First-principles data

crystal; method; remark; activation barrier of the forward step, referenced to the local minimum just before the saddle point [eV]; reverse barrier height measured from the first local minimum past the saddle point [eV]
splitting of Ti(CH3)Cl3* into Ti(CH3)Cl2* and Cl* on the Al3Ti(110) facet; non-spin-polarized r2SCAN+rVV10//rev-vdW-DF2; "the same calculation in rev-vdW-DF2 missed its lab check; these minima needn't be the lowest"; 0.620; 0.014